DFT results

Within rev-vdW-DF2, the band of the bend of CH bonded to two C and Hf (mixed with the C-C stretch of CH bonded to two C and Hf; the highest in wavenumber of 7 such; 2 modes per cell) at the reacting site after the step O-H* + Hf(MeCp)2Me(OMe) → O-Hf(MeCp)Me(OMe)* + MeCpH on hydroxylated (101) face of α-cristobalite SiO2 with 4.9 OH nm⁻² present as single silanols (cell area 1.6 nm²) (remark: such values missed their lab check in r2SCAN+rVV10; the product may have lower forms) is found to have a mean harmonic wavenumber weighted by IR intensity of 1392 cm^-1.

Within RPBE at r2SCAN's lattice, a Ga_Al-H_i pair in theta-aluminium oxide (C2/m) (charge -1, C1 symmetry, local vibrational mode: the 3rd highest of 3, a bend or wag of H across its bonds to Al and Al) is found to have an ω_harm of 1195 cm^-1.

Within PBEsol at r2SCAN's lattice, a Mg_Si-O_i pair in 4H-carborundum (4H polytype, charge -1, Cs symmetry, local vibrational mode: the highest of 2, mainly a stretch of C-O) is found to have an ω_harm of 1269 cm^-1.

Within DFT-PBEsol, the band of the antisymmetric deformation of CH3 bonded to C (12 modes per cell) at the reacting site after the step Si-H* + Mo(NtBu)2(NMe2)2 → Si-Mo(NtBu)2(NMe2)* + HNMe2 on Si(100)-(2×1), with one H on each dimer atom (1.2 nm² cell) (remark: the product may have lower forms) is found to have a mean harmonic wavenumber weighted by IR intensity of 1411 cm^-1.

Within r2SCAN+rVV10, the band of the symmetric N-H stretch of weakly hydrogen-bonded NH2 bonded to Si (2 modes per cell) at the reacting site after the step N-H* + HfI4 → N-HfI3* + HI on β-Si3N4(0001) surface terminated with 6.0 NH2 and 6.0 NH per nm² (cell area 1.5 nm²) (remark: such values missed their lab check in r2SCAN+rVV10; the product may have lower forms) is found to have a mean harmonic wavenumber weighted by IR intensity of 3459 cm^-1 and a harmonic wavenumber ν̃ of the deuterated analogue (D instead of H) of 2508 cm^-1.

The band of the bend of OH bonded to two Hf (the 3rd highest in wavenumber of 7 such; one mode per cell) at the reacting site after the step O-HfCl3* + H2O → O-HfCl2(OH)* + HCl (earlier: HfCl4 binds at O-H and loses Cl as HCl) on amorphous HfO2 with 6.7 OH/nm² (cell area 1.2 nm²) was studied in rev-vdW-DF2 (remark: such values missed their lab check in r2SCAN+rVV10; one small patch, and a learned potential made the glass; the product may have lower forms), where its harmonic vibrational wavenumber ν̃ equals 906 cm^-1.

Al on Ge's site next to N on Ge's site in diamond-cubic Ge (Fd-3m) (at the measured lattice, charge -2, Cs symmetry, local vibrational mode: the 3rd highest of 5) was studied in DFT-r2SCAN (remark: the cell may be too small), where its ω_harm equals 345 cm^-1, its harmonic wavenumber for a supercell of 64 lattice sites with single-k-point sampling equals 345 cm^-1 and its harmonic frequency ω with nitrogen-15 substituted for the defect's nitrogen-14 atom equals 344 cm^-1.